DFT (PBEsol) run on Mg9In2Al (P4/mmm) finished: density of states within about 0.4 eV of the Fermi energy = 0.405 states/eV per atom
HISS run on Nb6Ta (#139), neutral Ta monovacancy (V_Ta), calculated in a cell of 35 atoms finished: density of states within about 0.4 eV of the Fermi energy = 1.089 states/eV per atom
DFT (PBEsol) run on CuSr2O2ClBr (#107) finished: density of states within about 0.4 eV of the Fermi energy = 0.136 states/eV per atom
HSE06 hybrid DFT run on Bi4La4Cs4SeS (#65) finished: density of states within about 0.4 eV of the Fermi energy = 0.317 states/eV per atom
r2SCAN meta-GGA run on Al6Ga3Ag2 (#166), Hg substituting for Ga (Hg_Ga) (site 1 of 2), substitution level 1/12 finished: density of states within about 0.4 eV of the Fermi energy = 0.335 states/eV per atom
r2SCAN meta-GGA run on Ti5Ge2Si (#69), neutral antisite Si on the Ti sublattice (Si_Ti) (11-fold site), calculated in a cell of 32 atoms finished: density of states within about 0.4 eV of the Fermi energy = 0.903 states/eV per atom
optB86b-vdW run on MgZr3Rh4 (R-3m), neutral Mg vacancy, 32-atom cell finished: density of states within about 0.4 eV of the Fermi energy = 0.734 states/eV per atom
HSE06 hybrid DFT run on Bi2Pd3S2 (#199), neutral antisite S on the Pd sublattice (S_Pd), calculated in a cell of 28 atoms finished: density of states within about 0.4 eV of the Fermi energy = 0.232 states/eV per atom